Calculated properties

Within PET-OMat-S (machine-learned potential), wurtzite cadmium monosulfide (-2% axial strain in the [0001] direction) is found to have an energy relative to the unstrained cell of 2.030 meV/atom and a uniaxial stress, positive in tension of -1.206 GPa.
Within optB88-vdW, ilmenite-type ZnSnO3 (space group R-3) (+1.2% uniaxial strain along [0001]) is found to have an energy relative to the unstrained cell of 0.812 meV/atom and a uniaxial stress, positive in tension of 1.948 GPa.
Cd2Hg2ZnSe5 (space group Cm) (+0.75% biaxial strain in the (001) plane) was studied in DFT-r2SCAN, where its energy relative to the unstrained cell equals 0.575 meV/atom and its mean in-plane stress, positive in tension equals 0.442 GPa.
Within DFT-r2SCAN, InAl4P3As2 (space group Imm2) ((001)-plane biaxial strain: -1.2%) is found to have an energy relative to the unstrained cell of 2.506 meV/atom and a mean in-plane stress, positive in tension of -1.512 GPa.
Ga4AlAs3Sb2 (space group R3m) (+2.4% biaxial (10-10) strain at constant perpendicular cell length) was studied in DFT-HSE06, where its energy relative to the unstrained cell equals 14.14 meV/atom and its mean in-plane stress, positive in tension equals 3.420 GPa.
Within DFT-HSE06, In7P2As3Sb2 (space group R3m) (-0.75% uniaxial strain along [1-100]) is found to have an energy relative to the unstrained cell of 0.461 meV/atom and a uniaxial stress, positive in tension of -0.650 GPa.
Within PBEsol+D3, 4H-stannic sulfide (strained +5.4% in shear between [0001] and [1-100]) is found to have an energy relative to the unstrained cell of 2.451 meV/atom and a shear stress of 0.572 GPa.
Within PET-MAD-S 1.6+D3(BJ) (machine-learned potential), HgBe3S3Se (space group R3m) (-2% axial strain in the [11-20] direction) is found to have an energy relative to the unstrained cell of 2.468 meV/atom and a uniaxial stress, positive in tension of -2.314 GPa.
Rb3WO3F3 (space group R3) (strained +4.5% in shear between [1-100] and [11-20]) was studied in DFT-r2SCAN, where its energy relative to the unstrained cell equals 1.386 meV/atom and its shear stress equals 0.525 GPa.
Within DFT-r2SCAN, Ca3SeC3 (space group Cmmm) (+0.5% axial strain in the [010] direction) is found to have an energy relative to the unstrained cell of 0.266 meV/atom and a uniaxial stress, positive in tension of 0.807 GPa.
niobium monoarsenide (space group I41md) ((100)-plane biaxial strain: +2.4%) was studied in HISS+SOC, where its energy relative to the unstrained cell equals 17.69 meV/atom and its mean in-plane stress, positive in tension equals 6.433 GPa.
Within r2SCAN+D3(BJ), LaFClI (space group R3m) (-0.75% biaxial strain in the (0001) plane) is found to have an energy relative to the unstrained cell of 1.273 meV/atom and a mean in-plane stress, positive in tension of -0.990 GPa.
Within DFT-PBEsol, Na2ZnSiS2Se2 (space group Fmm2) ((010)-plane biaxial strain: -1.2%) is found to have an energy relative to the unstrained cell of 2.026 meV/atom and a mean in-plane stress, positive in tension of -1.145 GPa.
Within DFT-PBEsol, MgPb2SnS4 (space group P2/m) (+2.4% [100] uniaxial strain, lateral dimensions fixed) is found to have an energy relative to the unstrained cell of 3.939 meV/atom and a uniaxial stress, positive in tension of 2.188 GPa.
GeSi3 (space group P3m1) ((0001)-plane biaxial strain: +2.4%) was studied in DFT-PBEsol, where its energy relative to the unstrained cell equals 15.15 meV/atom and its mean in-plane stress, positive in tension equals 4.724 GPa.
Within SevenNet-0 (machine-learned potential), Mn2Fe2HfZrSi4 (space group C222) (strained +1.8% in shear between [010] and [001]) (remark: doubtful: it relaxed to a cell whose proportions differ from the given one's by over 8%) is found to have an energy relative to the unstrained cell of 0.842 meV/atom and a shear stress of 1.071 GPa.
Cr2InB2 (space group Cmmm) (+4.5% axial strain in the [010] direction) was studied in SevenNet-l3i5 (machine-learned potential), where its energy relative to the unstrained cell equals 7.456 meV/atom and its uniaxial stress, positive in tension equals 4.754 GPa.
Within MACE-MPA-0 (machine-learned potential), Hf4TaW3Si4 (space group I-42m) (-0.75% biaxial strain in the (001) plane) is found to have an energy relative to the unstrained cell of 2.502 meV/atom and a mean in-plane stress, positive in tension of -3.132 GPa.
Within PET-MAD-S 1.6 (machine-learned potential), Sb2SO6 (space group C2/c) (-1.5% biaxial strain in the (010) plane) is found to have an energy relative to the unstrained cell of 1.059 meV/atom and a mean in-plane stress, positive in tension of -0.809 GPa.
Within DFT-PBEsol, Nb5Mo (space group Cmmm) (-3.6% axial strain in the [010] direction) (remark: doubtful) is found to have an energy relative to the unstrained cell of 4.094 meV/atom.
Te2Se (space group R3m) ((0001)-plane biaxial strain: +2.4%) was studied in rev-vdW-DF2, where its energy relative to the unstrained cell equals 6.974 meV/atom and its mean in-plane stress, positive in tension equals 1.487 GPa.
NH4At (space group Imm2) ((001)-plane biaxial strain: -2%) was studied in DFT-PBEsol, where its energy relative to the unstrained cell equals 0.926 meV/atom and its mean in-plane stress, positive in tension equals -0.462 GPa.
Within MS0, Al3B2As5 (space group R3m) (-2.4% biaxial strain in the (10-10) plane) is found to have an energy relative to the unstrained cell of 15.28 meV/atom and a mean in-plane stress, positive in tension of -5.414 GPa.
Within DFT-PBEsol, SnSi3 (space group Pmmn) (-4.5% axial strain in the [010] direction) is found to have an energy relative to the unstrained cell of 19.39 meV/atom and a uniaxial stress, positive in tension of -6.001 GPa.